## LaBiCl6 [C2/m]
r2SCAN+rVV10 shifted to the HSE06 gap results
refractive index for 589 nm light polarised parallel to the b-axis: 1.94
589 nm refractive index along an indicatrix axis inclined at 33° to a: 2.03
principal index of refraction at λ = 589 nm with vibration direction 49° from c: 2.05

## C2H5N2Cl [Cmc2_1]
r2SCAN+rVV10 shifted to the HSE06 gap results
refractive index along the a axis at 589 nm: 1.60
refractive index for 589 nm light polarised parallel to the b-axis: 1.79
refractive index at 589 nm for light polarized along c: 1.57

## NiScTeO6 [P4_2nm]
r2SCAN+U shifted to the HSE06 gap results
ordinary refractive index at 589 nm: 2.76
refractive index at 589 nm for light polarized along c: 3.15

## TiSnO4 [Cmmm]
r2SCAN shifted to the HSE06 gap results
refractive index along the a axis at 589 nm: 2.20
refractive index for 589 nm light polarised parallel to the b-axis: 2.14
refractive index at 589 nm for light polarized along c: 2.35

## BiSnSe [P3m1]
r2SCAN+rVV10 shifted to the HSE06 gap results
ordinary refractive index at 589 nm: 5.26
refractive index at 589 nm for light polarized along c: 5.51

## C26H34O8 [P1]
r2SCAN+rVV10 shifted to the HSE06 gap results
index of refraction at 21° to the b-axis for a wavelength of 589 nm: 1.59
589 nm refractive index along an indicatrix axis inclined at 26° to a: 1.65
principal index of refraction at λ = 589 nm with vibration direction 32° from c: 1.67

## C3H7KN8O4 [P-1]
r2SCAN+rVV10 shifted to the HSE06 gap results
589 nm refractive index along an indicatrix axis inclined at 7° to a: 1.48
index of refraction at 31° to the b-axis for a wavelength of 589 nm: 1.76
principal index of refraction at λ = 589 nm with vibration direction 51° from c: 1.92

## Sr2HTeF [I-4m2]
r2SCAN shifted to the HSE06 gap results
ordinary refractive index at 589 nm: 2.29
refractive index at 589 nm for light polarized along c: 2.20

## Na4Er3TmSe8 [R-3m]
r2SCAN+rVV10 shifted to the HSE06 gap results
ordinary refractive index at 589 nm: 2.57
refractive index at 589 nm for light polarized along c: 2.39

## Lu2CCl2 [R-3m]
r2SCAN+rVV10 shifted to the HSE06 gap results
ordinary refractive index at 589 nm: 2.95
refractive index at 589 nm for light polarized along c: 2.55

## AgScSeS [Cm]
r2SCAN shifted to the HSE06 gap results
589 nm refractive index along an indicatrix axis inclined at 10° to a: 3.14
refractive index at 589 nm for light polarized nearly perpendicular to the ab plane: 3.31
refractive index for 589 nm light polarised parallel to the b-axis: 3.34

## Sr2InSbTe5 [Cmc2_1]
r2SCAN+rVV10 shifted to the HSE06 gap results
refractive index along the a axis at 589 nm: 6.18
refractive index for 589 nm light polarised parallel to the b-axis: 3.62
refractive index at 589 nm for light polarized along c: 4.93

## CsRb(ClO3)2 [C2/c]
r2SCAN shifted to the HSE06 gap results
principal index of refraction at λ = 589 nm with vibration direction 35° from c: 1.46
refractive index for 589 nm light polarised parallel to the b-axis: 1.61
589 nm refractive index along an indicatrix axis inclined at 53° to a: 1.61

## KCa2Br5 [Immm]
r2SCAN+rVV10 shifted to the HSE06 gap results
refractive index along the a axis at 589 nm: 1.82
refractive index for 589 nm light polarised parallel to the b-axis: 1.84
refractive index at 589 nm for light polarized along c: 1.85

## Rb3AgF4 [Pmn2_1]
r2SCAN shifted to the HSE06 gap results
refractive index along the a axis at 589 nm: 1.51
refractive index for 589 nm light polarised parallel to the b-axis: 1.52
refractive index at 589 nm for light polarized along c: 1.52

## CsAcMo2O7 [P4/mmm]
r2SCAN+U shifted to the HSE06 gap results
ordinary refractive index at 589 nm: 2.36
refractive index at 589 nm for light polarized along c: 2.33